Simulation summary

| Crystal | Space group | Case | Theory | Remark | Result |
|---|---|---|---|---|---|
| NaAgF4 | I4/mcm | neutral Na-on-Ag antisite, 24-atom cell | TM | - | computed largest energy gap near the Fermi level 4.034 eV |
| rhombohedral Hf3ZrN4 | R3m | neutral zirconium vacancy, relative to the pure elements, supercell of 32 atoms | GGA-PBEsol | - | formation energy 3.65 eV |
| (001) cubic TaGe surface | P2_13 | film thickness 7.6 Å | HSE12 | - | work function 4.20 eV |
| HfZrSn2S8 | C2/m | neutral S vacancy (next to 1 Hf, 1 Sn and 1 Zr), 24-atom cell, from the pure elements | r²SCAN | - | formation energy 1.96 eV |
| (11-20) hexagonal HCoOCl surface | P6_3mc | film thickness 4.9 Å | HISS | - | magnetic moment 0.75 μ_B/atom |
| orthorhombic IrGe4 | Ccce | - | optB88-vdW | - | density of states within about 0.2 eV of the Fermi energy 0.304 states/eV per atom |
| MnFeCoNi | P3m1 | (11-20) surface, 3.7 Å film | r²SCAN | - | E_surf 1.88 J m-2 |
| NbRu5Si4 | P4/mmm | - | GGA-PBEsol | - | bulk elastic modulus 271 GPa |
| monoclinic Ag5Cu | Cm | - | PET-MAD-S 1.6 (machine-learned potential) | - | volume per atom 16.5 A^3/atom |
| monoclinic Ra3Mg2Sb4 | C2/m | bismuth replacing antimony (3-fold site), 1/16 substitution | vdW-DF2 | doubtful: it includes the strain energy of another functional's geometry | substitution energy E_sub 0.36 eV |
| (11-20) rhombohedral LaYBi2 surface | R-3m | film thickness 6.8 Å | LDA | - | work function 3.85 eV |
| Ta2Pt3S2Se8 | C2/m | - | rVV10 | - | volume per atom 22.1 A^3/atom |